Calculated properties

formula; symmetry; case; method; magnetic moment [μB/atom]
KCoCl3; -; (10-10) film, about 12 Å thick (on the ordered crystal's own axes), with Rb for the outermost K; SOGGA; 0.60
Co1 Pd1 Si1(100); P4/nmm, No. 129; thickness t = 14.0 Å; BEEF-vdW; 0.12